LiCs₂HSe [Amm2] by r²SCAN → Eg (r2SCAN, no SOC) 2.70 eV
Cs3LaU2O9 [P-3m1] by r²SCAN → Eg (r2SCAN, no SOC) 2.05 eV
WAc₆O₁₂ [R3̄] by r²SCAN → Eg (r2SCAN, no SOC) 3.47 eV
BiPS₄ [P2₁/c] by r²SCAN → Eg (r2SCAN, no SOC) 2.25 eV